Computed values

Crystal	Case	Theory	Remark	Result
amorphous In-Ga-Zn oxide (In:Ga:Zn = 2:1:1)	O atom (bonded to 1 In, 1 Ga and 1 Zn; 2.69 Å from the defect) at an O vacancy (charge 0; the missing O was bonded to 1 In and 2 Ga; nearest metals In at 1.5 Å, Ga at 1.7 Å, Ga at 2.8 Å, Zn at 3.2 Å and Zn at 3.3 Å)	r2SCAN	such values missed their lab check; a learned potential made the glass	¹⁷O QCC (C_Q) -2.80 MHz; EFG asymmetry parameter η 0.62
InGaZnO4 (amorphous)	O atom (bonded to 2 In, 1 Ga and 1 Zn; 3.25 Å from the defect) at an O vacancy holding one H (charge +1; as H on metal; the missing O was bonded to 1 Ga and 3 Zn; nearest metals Zn at 1.8 Å, Zn at 1.9 Å, Zn at 2.6 Å, Ga at 3.0 Å and In at 3.4 Å)	LAK on r2SCAN geometries	such values missed their lab check; a learned potential made the glass	¹⁷O QCC (C_Q) 2.19 MHz
amorphous In-Ga-Zn-O (In:Ga:Zn = 1:3:2)	O atom (bonded to 1 In, 1 Ga and 1 Zn; 2.28 Å from the defect) at an O vacancy (charge +2; the missing O was bonded to 3 Ga; nearest metals Ga at 1.9 Å, Ga at 1.9 Å, Ga at 2.4 Å, Zn at 2.7 Å and Zn at 3.1 Å)	HSE06 on r2SCAN geometries	such values missed their lab check; a learned potential made the glass; the sign means little, as η is near 1	¹⁷O QCC (C_Q) 5.73 MHz
amorphous In-Ga-Zn oxide (In:Ga:Zn = 1:2:1)	O atom (bonded to 3 In and 1 Ga at 1.94 to 2.46 Å), defect-free, quenched sample 4	HSE06 on r2SCAN geometries	such values missed their lab check; a learned potential made the glass	¹⁷O QCC (C_Q) 2.63 MHz